Simulation summary

amorphous HfO2 on amorphous InGaZnO4, Ga atom (bonded to 5 O at 1.84 to 2.03 Å; 1.0 Å into the amorphous InGaZnO4 from the interface) in a stack by r2SCAN ΔSCF on HSE06 geometries (remark: atoms' shifts narrowly missed their lab check; one small model of the interface) => Ga 2p binding energy shift relative to the average inside the amorphous InGaZnO$_4$ -0.55 eV
amorphous oxide with a metal composition of In:Ga:Zn = 2:1:2, Ga atom (with a share of the trapped electrons; neighbours O at 1.86, 1.90, 1.91 and 1.99 Å; nearest metal In at 2.65 Å; 2.7 Å from the defect) at interstitial H (charge -1; as a hydroxyl; nearest metals Zn at 2.3 Å, In at 2.5 Å, Zn at 2.5 Å, In at 2.6 Å and Ga at 2.7 Å) by LAK ΔSCF on r2SCAN geometries (remark: not checked against measurements; a learned potential made the glass; it may ionize in a larger cell; metals trap two of the electrons, and in HSE06 such forms are almost never as stable as charge +1; includes a lasting rearrangement of the glass; without the cell's charged background, about 0.2 eV higher per unit of positive charge) => ΔBE(Ga 2p) relative to the Ga mean in the defect-free film -0.80 eV
low-density amorphous structure of InGaZnO$_4$ at 4.75 grams per cubic centimetre, nearest metal to an H on metal at interstitial H (charge -1) by LAK ΔSCF on r2SCAN geometries (remark: not checked against measurements; a learned potential made the glass; without the cell's charged background, about 0.2 eV higher per unit of positive charge; some sites aren't minima in HSE06; some sites include a lasting rearrangement of the glass; most sites probably have a lower form) => mean Ga 2p core-level binding-energy shift over 15 Ga sites (relative to the Ga mean in the defect-free film) -0.28 eV, lowest Ga 2p chemical shift from the mean gallium binding energy in the defect-free film (15 sites where the atom is gallium) -0.77 eV, shift in Ga 2p core-electron binding energy (ΔCEBE) from the Ga average of the film without defects, maximum of 15 gallium sites 0.00 eV, ΔBE(Ga 2p) vs. the defect-free film's Ga mean, avg. of the 11 sites bonded to 3 O + 1 H -0.29 eV, ΔBE(Ga 2p) vs. the defect-free film's Ga mean, avg. of the 4 sites bonded to 4 O + 1 H -0.26 eV, mean In 3d core-level binding-energy shift over 10 In sites (relative to the In mean in the defect-free film) -0.18 eV
amorphous Ga-Zn oxide (Ga:Zn = 1:1), Ga atom (with a share of the trapped electrons; neighbours O at 1.83, 1.87 and 1.96 Å; nearest metal Ga at 2.48 Å; 2.41 Å from the defect) at an O vacancy holding one H (charge -1; as H on metal; the missing O was bonded to 2 Ga and 1 Zn; nearest metals Ga at 1.9 Å, Zn at 1.9 Å, Ga at 2.4 Å, Zn at 3.2 Å and Ga at 3.3 Å) by LAK ΔSCF on r2SCAN geometries (remark: not checked against measurements; a learned potential made the glass; metals trap two of the electrons, and in HSE06 such forms are almost never as stable as charge +1; without the cell's charged background, about 0.2 eV higher per unit of positive charge) => ΔBE(Ga 2p) relative to the Ga mean in the defect-free film -0.71 eV
amorphous oxide with a metal composition of In:Ga:Zn = 4:1:1, Ga atom (with a share of the trapped electrons; neighbours O at 1.88, 1.88 and 1.90 Å; nearest metal In at 2.77 Å; 1.32 Å from the defect) at an O vacancy (charge 0; the missing O was bonded to 2 In, 1 Ga and 1 Zn; nearest metals Ga at 1.3 Å, In at 2.0 Å, In at 2.4 Å, Zn at 2.5 Å and In at 3.5 Å) by r2SCAN ΔSCF (remark: not checked against measurements; a learned potential made the glass) => ΔBE(Ga 2p) relative to the Ga mean in the defect-free film -0.09 eV
β-Ga$_2$O$_3$($\bar{2}$01) capped with amorphous SiO$_2$, Ga atom (bonded to 4 O at 1.81 to 1.94 Å; 0.6 Å into the β-Ga2O3 from the interface) in a stack by HSE06 ΔSCF (remark: atoms' shifts narrowly missed their lab check; one small model of the interface) => shift in the gallium 2p binding energy from its average in the interior of the beta-Ga$_2$O$_3$ 0.21 eV
amorphous In-Ga-Zn oxide (In:Ga:Zn = 1:1:4), Ga atom (neighbours O at 1.82, 1.85, 1.91 and 1.92 Å; nearest metal Zn at 2.96 Å), defect-free, quenched sample 3 by HSE06 ΔSCF on r2SCAN geometries (remark: not checked against measurements; a learned potential made the glass) => ΔBE(Ga 2p) relative to the Ga mean in the defect-free film 0.15 eV
beta-Ga2O3 (C2/m), N on O's site next to interstitial Ga, charge +2, on the Ga site with 4 O at 1.84 to 1.87 Å and the O site with 3 Ga at 1.84 to 1.94 Å, atom: Ga with 1 N at 1.81 Å, 3 O at 1.85 to 1.90 Å and 1 Ga at 2.53 Å, part of the defect by PBEsol ΔSCF on r2SCAN geometries (remark: such values missed their lab check, which had only other elements) => Ga 2p XPS chemical shift vs. the mean of all gallium sites in the defect-free crystal 0.93 eV
amorphous oxide with a metal composition of In:Ga:Zn = 1:4:1, Ga atom (with a share of the trapped electrons; neighbours O at 1.91, 1.98, 2.00 and 2.13 Å; nearest metal Ga at 2.67 Å; 1.66 Å from the defect) at an O vacancy (charge 0; the missing O was bonded to 1 In and 2 Ga; nearest metals Ga at 1.3 Å, Ga at 1.7 Å, In at 2.5 Å, Ga at 3.1 Å and Ga at 3.4 Å) by LAK ΔSCF on r2SCAN geometries (remark: not checked against measurements; a learned potential made the glass) => ΔBE(Ga 2p) relative to the Ga mean in the defect-free film -0.23 eV
amorphous indium gallium oxide with an atomic In:Ga ratio of 3:1, Ga atom (neighbours O at 1.85, 1.85 and 1.89 Å; H at 1.65 Å; nearest metal In at 3.33 Å; 1.65 Å from the defect) at an O vacancy holding one H (charge -1; as H on metal; the missing O was bonded to 2 In and 1 Ga; nearest metals In at 2.0 Å, In at 2.0 Å, In at 3.4 Å, In at 3.4 Å and In at 3.5 Å) by r2SCAN ΔSCF (remark: not checked against measurements; a learned potential made the glass; metals trap two of the electrons, and in HSE06 such forms are almost never as stable as charge +1; without the cell's charged background, about 0.2 eV higher per unit of positive charge) => ΔBE(Ga 2p) relative to the Ga mean in the defect-free film -0.01 eV
amorphous oxide with a metal composition of In:Ga:Zn = 2:3:1, Ga atom (with a share of the trapped electrons; neighbours O at 1.91, 1.98, 1.98 and 2.03 Å; nearest metal In at 2.83 Å; 3.22 Å from the defect) at interstitial H (charge -1; as a hydroxyl; nearest metals Ga at 2.5 Å, Ga at 2.6 Å, Ga at 2.6 Å, In at 2.9 Å and In at 2.9 Å) by r2SCAN ΔSCF (remark: not checked against measurements; a learned potential made the glass; it may ionize in a larger cell; metals trap two of the electrons, and in HSE06 such forms are almost never as stable as charge +1; without the cell's charged background, about 0.2 eV higher per unit of positive charge) => ΔBE(Ga 2p) relative to the Ga mean in the defect-free film -0.41 eV
a-Al$_2$O$_3$ on a-In$_3$GaZn$_2$O$_8$, Ga atom (bonded to 4 O at 1.81 to 1.90 Å; 0.4 Å into the amorphous In3GaZn2O8 from the interface) in a stack by r2SCAN ΔSCF on HSE06 geometries (remark: atoms' shifts narrowly missed their lab check; one small model of the interface) => Ga 2p binding energy shift relative to the average inside the amorphous In$_3$GaZn$_2$O$_8$ -0.04 eV
amorphous indium gallium oxide with an atomic In:Ga ratio of 1:5, Ga atom (with a share of the trapped electrons; neighbours O at 1.86, 1.88 and 1.89 Å; nearest metal Ga at 2.56 Å; 1.65 Å from the defect) at an O vacancy (charge 0; the missing O was bonded to 4 Ga; nearest metals Ga at 1.3 Å, Ga at 1.6 Å, Ga at 2.3 Å, Ga at 2.3 Å and Ga at 3.4 Å) by LAK ΔSCF on r2SCAN geometries (remark: not checked against measurements; a learned potential made the glass) => ΔBE(Ga 2p) relative to the Ga mean in the defect-free film -0.54 eV
amorphous indium gallium oxide with an atomic In:Ga ratio of 1:1, Ga atom (with a share of the trapped electrons; neighbours O at 1.87, 1.87 and 1.96 Å; nearest metal Ga at 2.50 Å; 1.51 Å from the defect) at an O vacancy (charge 0; the missing O was bonded to 3 Ga; nearest metals Ga at 1.5 Å, Ga at 1.7 Å, Ga at 2.5 Å, In at 3.0 Å and Ga at 3.3 Å) by HSE06 ΔSCF on r2SCAN geometries (remark: not checked against measurements; a learned potential made the glass) => ΔBE(Ga 2p) relative to the Ga mean in the defect-free film -0.53 eV
amorphous oxide with a metal composition of In:Ga:Zn = 1:3:6, Ga atom (with a share of the trapped electrons; neighbours O at 1.83, 1.83 and 1.93 Å; nearest metal Zn at 2.64 Å; 1.58 Å from the defect) at an O vacancy (charge 0; the missing O was bonded to 1 Ga and 3 Zn; nearest metals Ga at 1.6 Å, Zn at 1.6 Å, Zn at 1.9 Å, Zn at 2.5 Å and Zn at 3.3 Å) by r2SCAN ΔSCF (remark: not checked against measurements; a learned potential made the glass) => ΔBE(Ga 2p) relative to the Ga mean in the defect-free film -0.36 eV
amorphous oxide with a metal composition of In:Ga:Zn = 1:1:2, Ga atom (neighbours O at 1.82, 1.83 and 1.85 Å; H at 1.67 Å; nearest metal Zn at 2.97 Å; 1.67 Å from the defect) at an O vacancy holding one H (charge -1; as H on metal; the missing O was bonded to 1 Ga and 2 Zn; nearest metals Ga at 1.8 Å, Zn at 2.0 Å, Zn at 2.6 Å, Zn at 3.2 Å and Zn at 3.7 Å) by r2SCAN ΔSCF (remark: not checked against measurements; a learned potential made the glass; it may ionize in a larger cell; metals trap two of the electrons, and in HSE06 such forms are almost never as stable as charge +1; includes a lasting rearrangement of the glass; without the cell's charged background, about 0.2 eV higher per unit of positive charge) => ΔBE(Ga 2p) relative to the Ga mean in the defect-free film 0.35 eV
amorphous gallium zinc oxide with an atomic Ga:Zn ratio of 1:5, Ga atom (neighbours O at 1.82, 1.83, 1.85 and 1.94 Å; nearest metal Zn at 2.99 Å; 3.6 Å from the defect) at interstitial H (charge +1; as a hydroxyl; nearest metals Zn at 2.6 Å, Zn at 2.7 Å, Zn at 2.8 Å, Zn at 3.0 Å and Zn at 3.0 Å) by HSE06 ΔSCF on r2SCAN geometries (remark: not checked against measurements; a learned potential made the glass; includes a lasting rearrangement of the glass; without the cell's charged background, about 0.2 eV higher per unit of positive charge) => ΔBE(Ga 2p) relative to the Ga mean in the defect-free film -0.19 eV
cubic In$_2$O$_3$, oxygen–gallium complex (O$_\text{i}$–Ga$_\text{In}$), charge 0, on the In site with 6 O at 2.13 to 2.23 Å, atom: Ga with 6 O at 1.91 to 2.24 Å, part of the defect by PBEsol ΔSCF on r2SCAN geometries (remark: such values missed their lab check, which had only other elements) => Ga 2p XPS chemical shift vs. Ga on the In site (q = 0) -0.09 eV
amorphous oxide with a metal composition of In:Ga:Zn = 3:2:1, Ga atom (neighbours O at 1.83, 1.85, 1.86 and 1.92 Å; nearest metal Zn at 2.79 Å; 2.92 Å from the defect) at interstitial H (charge +1; as a hydroxyl; nearest metals In at 2.5 Å, In at 2.7 Å, In at 2.7 Å, In at 2.9 Å and Ga at 2.9 Å) by r2SCAN ΔSCF (remark: not checked against measurements; a learned potential made the glass; without the cell's charged background, about 0.2 eV higher per unit of positive charge) => ΔBE(Ga 2p) relative to the Ga mean in the defect-free film 0.16 eV
amorphous In-Ga-Zn oxide (In:Ga:Zn = 1:2:1), Ga atom (neighbours O at 1.83, 1.87 and 1.90 Å; H at 1.55 Å; nearest metal Ga at 3.16 Å; 1.55 Å from the defect) at an O vacancy holding two H (charge 0; as two H on metals; the missing O was bonded to 1 In, 2 Ga and 1 Zn; nearest metals Ga at 1.8 Å, Ga at 2.1 Å, In at 2.1 Å, Zn at 2.6 Å and Zn at 3.6 Å) by LAK ΔSCF on r2SCAN geometries (remark: not checked against measurements; a learned potential made the glass) => ΔBE(Ga 2p) relative to the Ga mean in the defect-free film -0.39 eV
amorphous In-Ga-Zn oxide (In:Ga:Zn = 1:3:2), Ga atom (neighbours O at 1.89, 1.97, 1.97 and 2.06 Å; H at 1.64 Å; nearest metal Ga at 3.02 Å; 1.64 Å from the defect) at interstitial H (charge -1; as H on metal; nearest metals Ga at 1.6 Å, Zn at 1.8 Å, Ga at 3.0 Å, Ga at 3.3 Å and Zn at 3.4 Å) by HSE06 ΔSCF on r2SCAN geometries (remark: not checked against measurements; a learned potential made the glass; usually not the lowest form at this charge; without the cell's charged background, about 0.2 eV higher per unit of positive charge) => ΔBE(Ga 2p) relative to the Ga mean in the defect-free film -0.23 eV
amorphous oxide with a metal composition of In:Ga:Zn = 5:1:6, Ga atom (neighbours O at 1.81, 1.87, 1.93 and 1.98 Å; H at 1.83 Å; nearest metal In at 3.01 Å; 1.83 Å from the defect) at an O vacancy holding one H (charge +1; as H on metal; the missing O was bonded to 1 In, 1 Ga and 2 Zn; nearest metals Ga at 1.8 Å, Zn at 2.0 Å, In at 2.1 Å, Zn at 2.7 Å and Zn at 3.0 Å) by r2SCAN ΔSCF (remark: not checked against measurements; a learned potential made the glass; without the cell's charged background, about 0.2 eV higher per unit of positive charge) => ΔBE(Ga 2p) relative to the Ga mean in the defect-free film 0.19 eV